{"formula": "α-cristobalite SiO2(101) with 4.9 single silanols per nm²", "case": "band of the rock of CH3 bonded to C (the highest in wavenumber of 3 such; one mode per cell) at the reacting site after the step O-SiMe3* + AlMe2(OiPr) → O-AlMe(OiPr)* + SiMe4 (earlier: SiMe3(NMe2) binds at O-H and loses NMe2 as HNMe2), 1.6 nm² cell", "xc": "r2SCAN+rVV10", "remark": "such values missed their lab check in r2SCAN+rVV10; the product may have lower forms", "vibrational frequency in the harmonic approximation [cm-1]": 1194, "harmonic frequency of the deuterated isotopologue (D replacing H) [cm-1]": 1023}